Calculated properties

Crystal & Space group & Case & Method & Remark & Result \\
\hline
wurtzite AlN & - & Ti substitutional on Al neighboring a Sc substitutional on Al, charge -1, spin 1, about Cs symmetry, nucleus: N with 2 Al at 1.81 Å, 1 Ti at 2.03 Å and 1 Sc at 2.05 Å, 2.03 Å from the atom with the most spin & HSE06 & - & isotropic hyperfine parameter A$_{iso}$ of ¹⁴N -3.24 MHz; dipolar hyperfine coupling T of ¹⁴N (A∥ = A$_{iso}$ + 2T) -0.67 MHz; ¹⁴N NQCC 0.78 MHz; η$_{EFG}$ 0.46; Voronoi spin population of the atom 0.049 electrons; spin-up minus spin-down s occupation in the atom's PAW sphere -0.002 electrons \\
wurtzite GaN & P63mc & Ca on Ga's site next to Fe on Ga's site, charge +1, spin 5/2, about Cs symmetry, nucleus: N with 3 Ga at 1.97 Å and 1 Ca at 2.31 Å, 5.3 Å from the atom with the most spin & DD-PBE0 on HSE06 geometries & the ground state is unsure & isotropic hyperfine parameter A$_{iso}$ of ¹⁴N 4.64 MHz; dipolar hyperfine coupling T of ¹⁴N (A∥ = A$_{iso}$ + 2T) 6.64 MHz; ¹⁴N NQCC 3.52 MHz; Voronoi spin population of the atom 0.696 electrons \\
β-Si3N4 & P63/m & Al on Si's site next to Mg on Si's site, charge 0, spin 1/2, about C1 symmetry, nucleus: N with 3 Si at 1.72 to 1.74 Å, 2.75 Å from the atom with the most spin, mean of 2 alike & PBEsol on HSE06 geometries & - & isotropic hyperfine parameter A$_{iso}$ of ¹⁴N 1.14 MHz; dipolar hyperfine coupling T of ¹⁴N (A∥ = A$_{iso}$ + 2T) 1.46 MHz; ¹⁴N NQCC -2.00 MHz; Voronoi spin population of the atom 0.026 electrons \\
h-BN & - & N antisite on the B site neighboring an Al substitutional on B, at the measured lattice, charge -1, spin 1/2, about C1 symmetry, nucleus: N with 3 N at 1.42 to 1.48 Å, part of the defect, 4.41 Å from the atom with the most spin & DD-PBE0 on HSE06 geometries & this charge is never the stable one; a lower, rearranged state exists & isotropic hyperfine parameter A$_{iso}$ of ¹⁴N 1.18 MHz; dipolar hyperfine coupling T of ¹⁴N (A∥ = A$_{iso}$ + 2T) 0.07 MHz; ¹⁴N NQCC -8.18 MHz; Voronoi spin population of the atom 0.000 electrons \\